Computed values

## amorphous SiO2 surface bearing 4.1 OH groups per nm², reaction CH3O3S* + H* → MeSO3H at a full inhibitor layer of methanesulfonic acid (bound by MeSO3H + OH* → CH3SO3* + H2O; 3.4 per nm²), 1.45 nm² supercell
r2SCAN+rVV10 results
remark: one patch of a glass that a learned potential made; the slab has a lower form
length of the new O-Si bond in the product: 1.65 Å

## Cl/Si(100)-(2×1) at one Cl per dimer atom, reaction MoO2Cl2 → MoO2Cl2(Cl)* (in which the surface's Si-Cl bond parts, with what it took from the surface in brackets), 1.18 nm² supercell
r2SCAN+rVV10 results
length of the new O-Si bond in the product: 1.65 Å

## amorphous Si3N4 film surface with NH2 and NH site densities of 4.3 and 4.3 nm⁻², respectively, reaction W(CO)6 → WC6O6* (in which the surface's Si-N bond parts), 1.16 nm² supercell
r2SCAN+rVV10 results
remark: its edge-sharing tetrahedra may be unusually reactive; one patch of a glass that a learned potential made; the slab has a lower form
length of the new O-Si bond in the product: 1.68 Å
length of the new C-N bond in the product: 1.33 Å